Compound & Space group & Case & Functional & Remark & Formation enthalpy [eV] \\
\hline
ScNbC$_{2}$ & #166 & neutral niobium monovacancy ($\mathrm{V_{Nb}}$), -0.5% biaxial strain in the (0001) plane (cubic {111}), 28-atom supercell, referenced to the pure elements & PET-MAD-S 1.6 (machine-learned potential) & - & 9.2 \\
BaCd2Sb2 & P-3m1 & neutral Cd vacancy, 30-atom cell, from the pure elements & DFT (PBEsol) & doubtful: it includes the strain energy of another functional's geometry & 1.8 \\
ordered Hf$_{0.25}$Zr$_{0.75}$O$_{2}$ & #121 & neutral oxygen monovacancy ($\mathrm{V_{O}}$) (next to 1 Hf and 1 Zr), 24-atom supercell, referenced to the pure elements & revTPSS & doubtful: it includes the strain energy of another functional's geometry & 6.1 \\
ordered Ge$_{0.25}$Si$_{0.75}$ & #166 & neutral silicon-on-germanium antisite defect ($\mathrm{Si_{Ge}}$), supercell of 32 atoms, under silicon-rich conditions & DFT-LDA & - & 2.8 \\
silica & #1 & neutral oxygen monovacancy ($\mathrm{V_{O}}$) (site 4 of 8), supercell of 24 atoms, under silicon-rich conditions & AM05 & doubtful: it includes the strain energy of another functional's geometry & 1.5 \\
elpasolite Cs$_{2}$KScCl$_{6}$ & - & neutral potassium-on-cesium antisite defect ($\mathrm{K_{Cs}}$), 30-atom supercell, referenced to the pure elements & AM05 & doubtful: it includes the strain energy of another functional's geometry & 0.5 \\
Si$_{2}$CGe & #156 & neutral interstitial hydrogen ($\mathrm{H_{i}}$), 36-atom supercell, referenced to the pure elements & PET-OMat-S (machine-learned potential) & - & 0.8 \\
Sr$_{2}$TiTaO$_{6}$ & #123 & neutral tantalum interstitial ($\mathrm{Ta_{i}}$), 30-atom supercell, referenced to the pure elements & PET-OMAD-S (machine-learned potential) & - & 7.7 \\
3R-MoSe2 & R3m & neutral Se vacancy (site 1 of 2), 36-atom cell, Se-rich & DFT-LDA & doubtful: it includes the strain energy of another functional's geometry & 3.3 \\
ordered Mg$_{0.5}$Zn$_{0.5}$O & #115 & neutral zinc monovacancy ($\mathrm{V_{Zn}}$), 32-atom supercell, referenced to the pure elements & DFT-LDA & doubtful & 6.5 \\
ordered Ge$_{0.5}$Si$_{0.5}$O$_{2}$ & #20 & neutral silicon-on-germanium antisite defect ($\mathrm{Si_{Ge}}$), 24-atom supercell, referenced to the pure elements & AM05 & doubtful: it includes the strain energy of another functional's geometry & -3.6 \\
HfZrSi2O8 & I-4m2 & neutral O vacancy (site 2 of 2), 36-atom cell, from the pure elements & SevenNet-0 (machine-learned potential) & - & 6.1 \\
SrRh2 & Fd-3m & neutral C interstitial, 24-atom cell, Sr-rich & r2SCAN+rVV10 & doubtful: it includes the strain energy of another functional's geometry & -0.7 \\
rocksalt tantalum carbide & #225 & neutral interstitial hydrogen ($\mathrm{H_{i}}$), supercell of 32 atoms, under carbon-rich conditions & DFT (PBE) & - & 2.0 \\
RuSbAs & Pmn21 & neutral Sb-on-As antisite, under -1% of biaxial strain in the (010) plane (on the ordered crystal's own axes), 24-atom cell, from the pure elements & r2SCAN meta-GGA & doubtful: it includes the strain energy of another functional's geometry & 0.4 \\
ordered Zn$_{0.75}$Cd$_{0.25}$Cl$_{2}$ & #166 & neutral chlorine monovacancy ($\mathrm{V_{Cl}}$) (next to 1 Cd and 2 Zn), 24-atom supercell, referenced to the pure elements & PBEsol+D3(BJ) & doubtful: it includes the strain energy of another functional's geometry & 3.6 \\
Na2SeO4 & Fddd & neutral Se-on-Na antisite, 28-atom cell, from the pure elements & MACE-MPA-0 (machine-learned potential) & - & 5.0 \\
inverse spinel Mg2TiO4 & Imma & neutral Mg-on-Ti antisite, 28-atom cell, from the pure elements & SCAN & doubtful: it includes the strain energy of another functional's geometry & 7.0 \\
ordered GaSe$_{0.25}$S$_{0.75}$ & #156 & neutral sulfur monovacancy ($\mathrm{V_{S}}$) (site 2 of 3), 32-atom supercell, referenced to the pure elements & PBE+D3(BJ) & - & 3.2 \\
potassium iron(II) fluoride & #140 & neutral fluorine monovacancy ($\mathrm{V_{F}}$) (site 2 of 2), 30-atom supercell, referenced to the pure elements & DFT-LDA & doubtful: it includes the strain energy of another functional's geometry & 6.0 \\
wurtzite AlN & P63mc & neutral N interstitial, 36-atom cell, N-rich & DFT (PBEsol) & doubtful: it includes the strain energy of another functional's geometry & 4.5 \\
Ga8Se7S & P3m1 & neutral Ga vacancy (site 5 of 8), 48-atom cell, from the pure elements & PBE+D3(BJ) & - & 2.6 \\
ordered W$_{0.5}$Mo$_{0.5}$S$_{1.5}$Se$_{0.5}$ & #156 & neutral selenium-on-sulfur antisite defect ($\mathrm{Se_{S}}$) (site 2 of 3), 24-atom supercell, referenced to the pure elements & DFT-LDA & doubtful: it includes the strain energy of another functional's geometry & 0.5 \\
W$_{3}$GeSi$_{5}$ & #42 & neutral germanium-on-tungsten antisite defect ($\mathrm{Ge_{W}}$) (next to 3 Ge and 7 Si), 27-atom supercell, referenced to the pure elements & r2SCAN meta-GGA & - & 5.3 \\
stannous fluoride & #19 & neutral interstitial copper ($\mathrm{Cu_{i}}$), supercell of 24 atoms, under tin-rich conditions & DFT (PBE) & doubtful: it includes the strain energy of another functional's geometry & 3.0 \\
CaIn2As2 & P63/mmc & neutral Li interstitial, 30-atom cell, from the pure elements & AM05 & doubtful: it includes the strain energy of another functional's geometry & 0.0 \\
ScAlN2 & Pna21 & neutral Al vacancy, 32-atom cell, from the pure elements & DFT (PBEsol) & doubtful & 9.2 \\
Al$_{3}$As$_{2}$Sb & #156 & neutral aluminum-on-antimony antisite defect ($\mathrm{Al_{Sb}}$), 24-atom supercell, referenced to the pure elements & r2SCAN meta-GGA & doubtful: it includes the strain energy of another functional's geometry & 2.2 \\
ordered Si$_{0.5}$Ge$_{0.5}$ & #51 & neutral silicon-on-germanium antisite defect ($\mathrm{Si_{Ge}}$), supercell of 32 atoms, under germanium-rich conditions & DFT (PBEsol) & - & 0.0 \\
SnSi$_{5}$Ge$_{6}$ & #156 & neutral tin-on-germanium antisite defect ($\mathrm{Sn_{Ge}}$) (site 6 of 6), 36-atom supercell, referenced to the pure elements & PET-OMat-S (machine-learned potential) & - & 0.4 \\
In2SiS & R3m & neutral S vacancy, 28-atom cell, from the pure elements & PET-MAD-S 1.6 (machine-learned potential) & - & 2.4 \\
ZrGeSb & #129 & neutral germanium monovacancy ($\mathrm{V_{Ge}}$), 24-atom supercell, referenced to the pure elements & PW91 & doubtful: it includes the strain energy of another functional's geometry & 1.7 \\